First-principles data

Within r²SCAN+rVV10, the reaction Hf(NEtMe)4 → C12H31HfN4* + H* (by C-H scission; Hf(NEtMe)4 = tetrakis(ethylmethylamido)hafnium) at a full inhibitor layer of (dimethylamino)trimethylsilane (bound by SiMe3(NMe2) → SiC5H14N* + ½ H2; 1.9 per nm²) on bare ruthenium(0001) (in-plane cell area 1.57 nm²) (remark: not checked against measurements; the inhibitors move aside, over an unknown barrier) is found to have an E(adsorbed products) − E(separated reactants) of -0.85 eV. Within rev-vdW-DF2, CCHCHC(O)CHC* dissociation to CCHC(O)CHCC* + H* at the (110) surface of molybdenum (remark: not checked against measurements) is found to have a reaction energy with each species adsorbed separately of -0.08 eV.